With r²SCAN ΔSCF on r²SCAN+rVV10 geometries, we obtain for a surface N atom (bonded to H and 2 Si; 0.3 Å below the adsorbate-free surface's top heavy atom) beside reacted Ta(NMe2)5 (split into C8H23N4Ta (on N and Si), H (on N) and C2H6N (on Si)) on bare β-Si3N4(0001) (coverage 0.67 per nm²) (remark: its lab check passed, but had no case like this; the surface is metastable, as it has a lower form; other products may be lower) a binding energy Eb of the nitrogen 1s level with respect to the vacuum level of the surface without adsorbates (calibrated to one measured line) of 403.43 eV, a N 1s CLS relative to the substrate component of 0.79 eV, an initial-state contribution to the N 1s core-level shift relative to the substrate peak of 0.39 eV and a final-state relaxation term in BE(N 1s) − BE(substrate N 1s) of 0.40 eV.
With HSE06 ΔSCF on r²SCAN+rVV10 geometries, we obtain for a surface N atom (bonded to 3 Al, and to Si of the adsorbate; level with the adsorbate-free surface's top heavy atom; one of 2 alike) beside reacted Si2H6 (split into H4Si2 (on N) and 2 × H (on Al)) on clean AlN(10-10) slab (1.08 nm⁻² coverage) (remark: its lab check passed, but had no case like this; other products may be lower) a binding energy Eb of the nitrogen 1s level with respect to the vacuum level of the surface without adsorbates (calibrated to one measured line) of 402.19 eV and a N 1s CLS relative to the substrate component of 1.07 eV.
Calculations on an N atom (in C16H40N4Ta; bonded to 2 C and Ta; one of 2 alike) of reacted Ta(NtBu)(NEt2)3 (turned into C16H40N4Ta (with H from the slab, on O)) on hydroxylated monoclinic HfO2 (-111) facet with 2.3 terminal OH and 2.3 μ-OH groups per nm² (0.57 nm⁻² coverage) with HSE06 ΔSCF on r²SCAN+rVV10 geometries (remark: its lab check passed, but had no case like this; other products may be lower) yield a binding energy Eb of the nitrogen 1s level with respect to the vacuum level of the surface without adsorbates (calibrated to one measured line) of 402.62 eV.
Calculations on an N atom (in a molecule with no bond to the surface; bonded to 2 C and Ta; N-C 1.44 to 1.45 Å, N-Ta 2.04 Å; one of 4 alike) of intact adsorbed Ta(NMe2)5 on Si(100)-(2×1), with one H on each dimer atom (coverage 0.85 per nm²) with HSE06 ΔSCF on r²SCAN+rVV10 geometries (remark: its lab check passed, but had no case like this) yield a binding energy Eb of the nitrogen 1s level with respect to the vacuum level of the surface without adsorbates (calibrated to one measured line) of 401.96 eV.
With HSE06 ΔSCF on r²SCAN+rVV10 geometries, we obtain for an N atom (bonded to 2 H and C, and to Al of the surface; donating an H bond to O) of intact adsorbed (3-aminopropyl)triethoxysilane on amorphous Al2O3 with 7.2 OH per nm² (coverage 0.45 per nm²) (remark: its lab check passed, but had no case like this; one small patch, and a learned potential made the glass; the surface is metastable, as it has a lower form) a binding energy Eb of the nitrogen 1s level with respect to the vacuum level of the surface without adsorbates (calibrated to one measured line) of 405.30 eV.